Computed values

With HSE, we obtain for PtAg (space group Fd3̄m, #227) a volume of 16 Å³/atom.